## C₆H₁₀CoO₆ (C2/c, no. 15)
r²SCAN+U+rVV10 results
elastic constant C11: 65.6 GPa
elastic constant C12: 23.7 GPa
elastic constant C13: 41.3 GPa
elastic constant C22: 37.8 GPa
elastic constant C23: 29.1 GPa
elastic constant C33: 70.0 GPa

## Ca₂CoGa₃ (P6₃/mmc, no. 194)
DFT (r2SCAN) results
Ca 3d projected DOS at the Fermi level (states/eV per Ca atom): 0.24
Co 3d projected DOS at the Fermi level (states/eV per Co atom): 0.97
Ga 4s projected DOS at the Fermi level (states/eV per Ga atom): 0.025
Ga 4p projected DOS at the Fermi level (states/eV per Ga atom): 0.29

## C₁₄H₁₁NO (P1̄, no. 2)
r²SCAN+rVV10 results
first-neighbor distance r(H–N): 1.03 Å
first-neighbor distance r(C–H): 1.08 Å
first-neighbor distance r(C–O): 1.24 Å
dNN(C–C): 1.38 Å

## ordered CaRhGe₀.₅Si₀.₅ (P4mm, no. 99)
DFT (r2SCAN) results
interband contribution to ε2 at 3 eV: 9.7
interband contribution to ε2 at 5 eV: 6.3

## C₁₄H₁₂BClN₂O₂ (C2/m, no. 12)
r²SCAN+rVV10 results
hole effective mass at 2° from the c axis: 10 m_0

## CeNiGa2 (Cmmm)
DFT (r2SCAN) results
electric field gradient Vzz at Ni: -3.25 ×10²¹ V/m²
asymmetry parameter η of the Ni EFG tensor: 0.16
magnitude of e²qQ/h at the Ni site: 12.7 MHz
highest-frequency Ni NQR line: 6.39 MHz

## Ag₂Au₂Sb (P4/mbm, no. 127)
DFT (r2SCAN) results
first-neighbor distance r(Ag–Au): 2.78 Å
first-neighbor distance r(Au–Sb): 2.99 Å

## FeIrBr₆ (P3̄1c, no. 163)
hybrid DFT (HSE06) results
computed min. direct gap: 1.92 eV
computed band gap with SOC: 1.73 eV

## LaNi₃CuZn (P2/m, no. 10)
DFT (r2SCAN) results
electric field gradient Vzz at La: 8.31 ×10²¹ V/m²
asymmetry parameter η of the La EFG tensor: 0.51
magnitude of e²qQ/h at the La site: 41.4 MHz
highest-frequency La NQR line: 8.64 MHz
electric field gradient Vzz at Cu: 5.45 ×10²¹ V/m²
asymmetry parameter η of the Cu EFG tensor: 0.60

## SrAgAlF₆ (P3̄1c, no. 163)
r²SCAN+SOC results
valence-band spin-splitting energy: 0.00 meV
valence-band spin-splitting coefficient α: 0.00 eV Å
conduction band spin-splitting energy: 0.00 meV
spin-splitting strength α in the conduction band: 0.00 eV Å

## SrZn(OH)4·H2O (P-1)
DFT (r2SCAN) results
electron DOS effective mass: 0.47 m_0
NC (300 K): 8e+18 per cm³
ΔE to next CB: 2.58 eV
effective mass (holes): 6.1 m_0
hole density-of-states effective mass: 11 m_0
NV (300 K): 9.4e+20 per cm³

## SrPdAgIn (R3m, no. 160)
DFT (r2SCAN) results
first-neighbor distance r(Pd–In): 2.73 Å
first-neighbor distance r(Ag–In): 2.82 Å
first-neighbor distance r(Sr–Pd): 3.08 Å

## CsAgI2 (I4/mcm)
DFT (r2SCAN) results
r2SCAN band gap before spin-orbit correction: 3.21 eV

## FrRa₂Cr₂F₁₁ (I4/mmm, no. 139)
r²SCAN+U shifted to the HSE06 gap results
long-wavelength index of refraction: 1.52
electronic contribution to the dielectric constant: 2.30
real part of the complex refractive index at 589 nm: 1.53
Δn (long-wavelength limit): 0.007
birefringence Δn at 589 nm: 0.007
Abbe number: 81

## TmSc2Cu (Pnma)
DFT (r2SCAN) results
5d orbital population per Tm atom (occupied states): 2.3
occupied Tm 5d band centre relative to EF: -1.31 eV
3d orbital population per Sc atom (occupied states): 1.8
occupied Sc 3d band centre relative to EF: -1.12 eV
3d orbital population per Cu atom (occupied states): 9.6
occupied Cu 3d band centre relative to EF: -3.52 eV

## ordered Rb₀.₅K₀.₅MnBr₃ (C2/c, no. 15)
r²SCAN+U+rVV10 results
mean Mn spin magnetic moment including the spin polarization it induces: 5 μB